DFT results

We ran Boltzmann equation in the hybrid HSE06, with Cu's mass set to 27 on CuAlSi2As4 [I-4] (temperature: 300, mass of: Cu, mass: 27.0) and found that its proportion of lattice thermal conductivity due to interband phonon tunnelling at 300 K (Boltzmann transport, HSE06, modified mass for one element) is 0.15 %, its four-phonon scattering fraction for heat-carrying phonons at 300 K (BTE, HSE06, one element's mass changed) is 11.6 %, its Λ_50% of κ_L accumulation (300 K, BTE, HSE06, one element's mass changed) is 589.4 nm, its lattice thermal conductivity along the a axis at 300 K from the Boltzmann transport equation using HSE06, with the mass of one element altered is 51.98 W/mK, its HSE06 phonon thermal conductivity in the b direction at 300 K from Boltzmann transport theory with one element's mass artificially altered is 51.98 W/mK and its κ_ph parallel to c at 300 K from the Peierls–Boltzmann equation at the HSE06 level, with one element assigned a different mass is 47.11 W/mK. We ran Boltzmann equation in the hybrid HSE06, with Ge's mass set to 121.8 on ZnGeTeO6 [P42nm, No. 102] (temperature: 300, mass of: Ge, mass: 121.8) and found that its proportion of lattice thermal conductivity due to interband phonon tunnelling at 300 K (Boltzmann transport, HSE06, modified mass for one element) is 2.80 %, its four-phonon scattering fraction for heat-carrying phonons at 300 K (BTE, HSE06, one element's mass changed) is 4.4 %, its Λ_50% of κ_L accumulation (300 K, BTE, HSE06, one element's mass changed) is 67.2 nm, its lattice thermal conductivity along the a axis at 300 K from the Boltzmann transport equation using HSE06, with the mass of one element altered is 15.84 W/mK, its HSE06 phonon thermal conductivity in the b direction at 300 K from Boltzmann transport theory with one element's mass artificially altered is 15.84 W/mK and its κ_ph parallel to c at 300 K from the Peierls–Boltzmann equation at the HSE06 level, with one element assigned a different mass is 16.73 W/mK. When 2H-LiTaS2 (temperature: 300, mass of: Li, mass: 1.0) is calculated with Boltzmann equation in the hybrid HSE06, with Li's mass set to 1, the proportion of lattice thermal conductivity due to interband phonon tunnelling at 300 K (Boltzmann transport, HSE06, modified mass for one element) is 0.00 %, the four-phonon scattering fraction for heat-carrying phonons at 300 K (BTE, HSE06, one element's mass changed) is 7.0 %, the Λ_50% of κ_L accumulation (300 K, BTE, HSE06, one element's mass changed) is 139.2 nm, the lattice thermal conductivity along the a axis at 300 K from the Boltzmann transport equation using HSE06, with the mass of one element altered is 48.22 W/mK, the HSE06 phonon thermal conductivity in the b direction at 300 K from Boltzmann transport theory with one element's mass artificially altered is 48.22 W/mK and the κ_ph parallel to c at 300 K from the Peierls–Boltzmann equation at the HSE06 level, with one element assigned a different mass is 7.03 W/mK. We ran Boltzmann equation in the hybrid HSE06, with Ru's mass set to 192.2 on RuSeS [P213, No. 198] (temperature: 300, mass of: Ru, mass: 192.2) and found that its proportion of lattice thermal conductivity due to interband phonon tunnelling at 300 K (Boltzmann transport, HSE06, modified mass for one element) is 0.41 %, its four-phonon scattering fraction for heat-carrying phonons at 300 K (BTE, HSE06, one element's mass changed) is 1.3 %, its Λ_50% of κ_L accumulation (300 K, BTE, HSE06, one element's mass changed) is 215.2 nm, its lattice thermal conductivity along the a axis at 300 K from the Boltzmann transport equation using HSE06, with the mass of one element altered is 31.73 W/mK, its HSE06 phonon thermal conductivity in the b direction at 300 K from Boltzmann transport theory with one element's mass artificially altered is 31.73 W/mK and its κ_ph parallel to c at 300 K from the Peierls–Boltzmann equation at the HSE06 level, with one element assigned a different mass is 31.73 W/mK. When Zn2SeS [P-4m2, No. 115] (temperature: 300, mass of: Se, mass: 32.1) is calculated with Boltzmann equation in the hybrid HSE06, with Se's mass set to 32.1, the proportion of lattice thermal conductivity due to interband phonon tunnelling at 300 K (Boltzmann transport, HSE06, modified mass for one element) is 0.31 %, the four-phonon scattering fraction for heat-carrying phonons at 300 K (BTE, HSE06, one element's mass changed) is 19.8 %, the Λ_50% of κ_L accumulation (300 K, BTE, HSE06, one element's mass changed) is 277.8 nm, the lattice thermal conductivity along the a axis at 300 K from the Boltzmann transport equation using HSE06, with the mass of one element altered is 27.44 W/mK, the HSE06 phonon thermal conductivity in the b direction at 300 K from Boltzmann transport theory with one element's mass artificially altered is 27.44 W/mK and the κ_ph parallel to c at 300 K from the Peierls–Boltzmann equation at the HSE06 level, with one element assigned a different mass is 27.16 W/mK. We ran Boltzmann equation in the hybrid HSE06, with Au's mass set to 108 on Au3SbS3 [R3c] (temperature: 300, mass of: Au, mass: 108.0) and found that its proportion of lattice thermal conductivity due to interband phonon tunnelling at 300 K (Boltzmann transport, HSE06, modified mass for one element) is 6.00 %, its four-phonon scattering fraction for heat-carrying phonons at 300 K (BTE, HSE06, one element's mass changed) is 21.0 %, its Λ_50% of κ_L accumulation (300 K, BTE, HSE06, one element's mass changed) is 15.0 nm, its lattice thermal conductivity along the a axis at 300 K from the Boltzmann transport equation using HSE06, with the mass of one element altered is 1.40 W/mK, its HSE06 phonon thermal conductivity in the b direction at 300 K from Boltzmann transport theory with one element's mass artificially altered is 1.40 W/mK and its κ_ph parallel to c at 300 K from the Peierls–Boltzmann equation at the HSE06 level, with one element assigned a different mass is 1.95 W/mK. When Ta2Ni2InGa [P-4m2] (temperature: 300, mass of: Ni, mass: 195.0) is calculated with Boltzmann equation in the hybrid HSE06, with Ni's mass set to 195, the proportion of lattice thermal conductivity due to interband phonon tunnelling at 300 K (Boltzmann transport, HSE06, modified mass for one element) is 0.69 %, the four-phonon scattering fraction for heat-carrying phonons at 300 K (BTE, HSE06, one element's mass changed) is 3.8 %, the Λ_50% of κ_L accumulation (300 K, BTE, HSE06, one element's mass changed) is 47.4 nm, the lattice thermal conductivity along the a axis at 300 K from the Boltzmann transport equation using HSE06, with the mass of one element altered is 13.72 W/mK, the HSE06 phonon thermal conductivity in the b direction at 300 K from Boltzmann transport theory with one element's mass artificially altered is 13.72 W/mK and the κ_ph parallel to c at 300 K from the Peierls–Boltzmann equation at the HSE06 level, with one element assigned a different mass is 11.39 W/mK. When calcite-type GaBO3 [R-3c] (temperature: 300, mass of: Ga, mass: 27.0) is calculated with Boltzmann equation in the hybrid HSE06, with Ga's mass set to 27, the proportion of lattice thermal conductivity due to interband phonon tunnelling at 300 K (Boltzmann transport, HSE06, modified mass for one element) is 2.02 %, the four-phonon scattering fraction for heat-carrying phonons at 300 K (BTE, HSE06, one element's mass changed) is 4.2 %, the Λ_50% of κ_L accumulation (300 K, BTE, HSE06, one element's mass changed) is 25.6 nm, the lattice thermal conductivity along the a axis at 300 K from the Boltzmann transport equation using HSE06, with the mass of one element altered is 25.76 W/mK, the HSE06 phonon thermal conductivity in the b direction at 300 K from Boltzmann transport theory with one element's mass artificially altered is 25.76 W/mK and the κ_ph parallel to c at 300 K from the Peierls–Boltzmann equation at the HSE06 level, with one element assigned a different mass is 26.20 W/mK. We ran Boltzmann equation in the hybrid HSE06, with Re's mass set to 72 on ReAl2Si [P42/mnm, No. 136] (temperature: 300, mass of: Re, mass: 72.0) and found that its proportion of lattice thermal conductivity due to interband phonon tunnelling at 300 K (Boltzmann transport, HSE06, modified mass for one element) is 1.82 %, its four-phonon scattering fraction for heat-carrying phonons at 300 K (BTE, HSE06, one element's mass changed) is 3.5 %, its Λ_50% of κ_L accumulation (300 K, BTE, HSE06, one element's mass changed) is 108.5 nm, its lattice thermal conductivity along the a axis at 300 K from the Boltzmann transport equation using HSE06, with the mass of one element altered is 16.13 W/mK, its HSE06 phonon thermal conductivity in the b direction at 300 K from Boltzmann transport theory with one element's mass artificially altered is 16.13 W/mK and its κ_ph parallel to c at 300 K from the Peierls–Boltzmann equation at the HSE06 level, with one element assigned a different mass is 13.69 W/mK. When gallium arsenate [I41md, No. 109] (temperature: 300, mass of: As, mass: 121.8) is calculated with Boltzmann equation in the hybrid HSE06, with As's mass set to 121.8, the proportion of lattice thermal conductivity due to interband phonon tunnelling at 300 K (Boltzmann transport, HSE06, modified mass for one element) is 4.04 %, the four-phonon scattering fraction for heat-carrying phonons at 300 K (BTE, HSE06, one element's mass changed) is 7.6 %, the Λ_50% of κ_L accumulation (300 K, BTE, HSE06, one element's mass changed) is 24.5 nm, the lattice thermal conductivity along the a axis at 300 K from the Boltzmann transport equation using HSE06, with the mass of one element altered is 10.44 W/mK, the HSE06 phonon thermal conductivity in the b direction at 300 K from Boltzmann transport theory with one element's mass artificially altered is 10.44 W/mK and the κ_ph parallel to c at 300 K from the Peierls–Boltzmann equation at the HSE06 level, with one element assigned a different mass is 17.09 W/mK. When Co2Al4O9 [P-3c1, No. 165] (temperature: 300, mass of: Co, mass: 69.7) is calculated with Boltzmann equation in the hybrid HSE06, with Co's mass set to 69.7, the proportion of lattice thermal conductivity due to interband phonon tunnelling at 300 K (Boltzmann transport, HSE06, modified mass for one element) is 1.66 %, the four-phonon scattering fraction for heat-carrying phonons at 300 K (BTE, HSE06, one element's mass changed) is 1.6 %, the Λ_50% of κ_L accumulation (300 K, BTE, HSE06, one element's mass changed) is 105.7 nm, the lattice thermal conductivity along the a axis at 300 K from the Boltzmann transport equation using HSE06, with the mass of one element altered is 33.34 W/mK, the HSE06 phonon thermal conductivity in the b direction at 300 K from Boltzmann transport theory with one element's mass artificially altered is 33.34 W/mK and the κ_ph parallel to c at 300 K from the Peierls–Boltzmann equation at the HSE06 level, with one element assigned a different mass is 32.85 W/mK. We ran Boltzmann equation in the hybrid HSE06, with Ba's mass set to 207.2 on BaNb2O6 [Pbcn] (temperature: 300, mass of: Ba, mass: 207.2) and found that its proportion of lattice thermal conductivity due to interband phonon tunnelling at 300 K (Boltzmann transport, HSE06, modified mass for one element) is 22.97 %, its four-phonon scattering fraction for heat-carrying phonons at 300 K (BTE, HSE06, one element's mass changed) is 12.2 %, its Λ_50% of κ_L accumulation (300 K, BTE, HSE06, one element's mass changed) is 10.5 nm, its lattice thermal conductivity along the a axis at 300 K from the Boltzmann transport equation using HSE06, with the mass of one element altered is 1.75 W/mK, its HSE06 phonon thermal conductivity in the b direction at 300 K from Boltzmann transport theory with one element's mass artificially altered is 1.27 W/mK and its κ_ph parallel to c at 300 K from the Peierls–Boltzmann equation at the HSE06 level, with one element assigned a different mass is 2.68 W/mK. When cubic barium stannate [Pm-3m, No. 221] (temperature: 300, mass of: O, mass: 8.0) is calculated with Boltzmann equation in the hybrid HSE06, with O's mass set to 8, the proportion of lattice thermal conductivity due to interband phonon tunnelling at 300 K (Boltzmann transport, HSE06, modified mass for one element) is 3.90 %, the four-phonon scattering fraction for heat-carrying phonons at 300 K (BTE, HSE06, one element's mass changed) is 12.6 %, the Λ_50% of κ_L accumulation (300 K, BTE, HSE06, one element's mass changed) is 14.5 nm, the lattice thermal conductivity along the a axis at 300 K from the Boltzmann transport equation using HSE06, with the mass of one element altered is 10.24 W/mK, the HSE06 phonon thermal conductivity in the b direction at 300 K from Boltzmann transport theory with one element's mass artificially altered is 10.24 W/mK and the κ_ph parallel to c at 300 K from the Peierls–Boltzmann equation at the HSE06 level, with one element assigned a different mass is 10.24 W/mK. We ran Boltzmann equation in the hybrid HSE06, with O's mass set to 28 on 3R-CuRhO2 (temperature: 300, mass of: O, mass: 28.0) and found that its proportion of lattice thermal conductivity due to interband phonon tunnelling at 300 K (Boltzmann transport, HSE06, modified mass for one element) is 0.07 %, its four-phonon scattering fraction for heat-carrying phonons at 300 K (BTE, HSE06, one element's mass changed) is 11.4 %, its Λ_50% of κ_L accumulation (300 K, BTE, HSE06, one element's mass changed) is 102.3 nm, its lattice thermal conductivity along the a axis at 300 K from the Boltzmann transport equation using HSE06, with the mass of one element altered is 89.08 W/mK, its HSE06 phonon thermal conductivity in the b direction at 300 K from Boltzmann transport theory with one element's mass artificially altered is 89.08 W/mK and its κ_ph parallel to c at 300 K from the Peierls–Boltzmann equation at the HSE06 level, with one element assigned a different mass is 75.45 W/mK. We ran Boltzmann equation in the hybrid HSE06, with Se's mass set to 32.1 on Zn4SeS3 [P-43m, No. 215] (temperature: 300, mass of: Se, mass: 32.1) and found that its proportion of lattice thermal conductivity due to interband phonon tunnelling at 300 K (Boltzmann transport, HSE06, modified mass for one element) is 1.04 %, its four-phonon scattering fraction for heat-carrying phonons at 300 K (BTE, HSE06, one element's mass changed) is 18.5 %, its Λ_50% of κ_L accumulation (300 K, BTE, HSE06, one element's mass changed) is 302.8 nm, its lattice thermal conductivity along the a axis at 300 K from the Boltzmann transport equation using HSE06, with the mass of one element altered is 30.17 W/mK, its HSE06 phonon thermal conductivity in the b direction at 300 K from Boltzmann transport theory with one element's mass artificially altered is 30.17 W/mK and its κ_ph parallel to c at 300 K from the Peierls–Boltzmann equation at the HSE06 level, with one element assigned a different mass is 30.17 W/mK. We ran Boltzmann equation in the hybrid HSE06, with Si's mass set to 72.6 on zinc-blende GeSi [F-43m, No. 216] (temperature: 300, mass of: Si, mass: 72.6) and found that its proportion of lattice thermal conductivity due to interband phonon tunnelling at 300 K (Boltzmann transport, HSE06, modified mass for one element) is 0.50 %, its four-phonon scattering fraction for heat-carrying phonons at 300 K (BTE, HSE06, one element's mass changed) is 7.1 %, its Λ_50% of κ_L accumulation (300 K, BTE, HSE06, one element's mass changed) is 366.0 nm, its lattice thermal conductivity along the a axis at 300 K from the Boltzmann transport equation using HSE06, with the mass of one element altered is 82.67 W/mK, its HSE06 phonon thermal conductivity in the b direction at 300 K from Boltzmann transport theory with one element's mass artificially altered is 82.67 W/mK and its κ_ph parallel to c at 300 K from the Peierls–Boltzmann equation at the HSE06 level, with one element assigned a different mass is 82.67 W/mK.